Simulation summary

Ca3YNP2 in No. 71 | PBEsol | theoretical Eg^dir 0.747 eV
LaCoGe3 in I4mm | optB86b-vdW+U+SOC | electronic density of states near the Fermi level (within about 0.2 eV) 0.371 states/eV per atom
Y2Rh5P2 in No. 123 | PBEsol | bulk modulus B0 169 GPa
Ta2MoOs in No. 225 | r²SCAN | theoretical bandgap energy 0.0 eV